DFT results

When Cs₃Fe₂Cl₉ (P3̄m1) is calculated with r2SCAN+U+rVV10, the effective mass of electrons is 3.50 m₀. When K₃Sc₃US₈ (R3̄m) is calculated with r2SCAN+rVV10, the effective mass of electrons is 8.60 m₀. When Ag₃Mg₂P₅O₁₆ (P2/c) is calculated with r2SCAN meta-GGA, the effective mass of electrons is 0.59 m₀. We ran r2SCAN+rVV10 on RbSrHoBr₆ (P3̄1c) and found that its effective mass of electrons is 5.10 m₀. When SnAs₄S₇ (P2₁/m) is calculated with r2SCAN+rVV10, the effective mass of electrons is 0.32 m₀. We ran r2SCAN+U on CaMg14MnO16 (P4/mmm) and found that its effective mass of electrons is 0.37 m₀. When NaAgSnCl₄ (Imma) is calculated with r2SCAN+rVV10, the effective mass of electrons is 0.67 m₀. We ran r2SCAN+rVV10 on Ba2In5P5 (Pnma) and found that its effective mass of electrons is 0.49 m₀. We ran r2SCAN+rVV10 on Rb2H2Te (C2/c) and found that its effective mass of electrons is 1.00 m₀. We ran r2SCAN+rVV10 on CdZnSe₂ (Cm) and found that its effective mass of electrons is 0.12 m₀. When C₁₄H₁₇NO₅ (P2₁) is calculated with r2SCAN+rVV10, the effective mass of electrons is 22.00 m₀. When Li₄P₂O₈·4H₂O (P2₁/c) is calculated with r2SCAN meta-GGA, the effective mass of electrons is 8.50 m₀. We ran r2SCAN+U on V₃O₄F₂ (P1̄) and found that its effective mass of electrons is 3.20 m₀. When ZnN₄H₈Te (P2₁) is calculated with r2SCAN+rVV10, the effective mass of electrons is 0.73 m₀. When RbCaIBr₂ (P4mm) is calculated with r2SCAN+rVV10, the effective mass of electrons is 0.39 m₀. We ran r2SCAN+rVV10 on PbHSe (P21/c) and found that its effective mass of electrons is 0.23 m₀. We ran r2SCAN+U on Mg14NiCrO16 (Pmmm) and found that its effective mass of electrons is 2.80 m₀. We ran r2SCAN+rVV10 on C₁₆H₁₅NO₈ (P1̄) and found that its effective mass of electrons is 3.00 m₀. When Mn₂SCl₂ (P3̄m1) is calculated with r2SCAN+rVV10, the effective mass of electrons is 1.50 m₀. We ran r2SCAN meta-GGA on NaBa₃Sm₃Si₆O₂₀ (Ama2) and found that its effective mass of electrons is 0.51 m₀. We ran r2SCAN meta-GGA on MgTiF₆ (Fm3̄m) and found that its effective mass of electrons is 11.00 m₀. When RbAgCu2I4 (I222) is calculated with r2SCAN+rVV10, the effective mass of electrons is 0.42 m₀. When beta-SrAl₂O₄ (P6₃) is calculated with r2SCAN meta-GGA, the effective mass of electrons is 0.44 m₀. When Cs₆ZnS₄ (P6₃mc) is calculated with r2SCAN+rVV10, the effective mass of electrons is 0.51 m₀.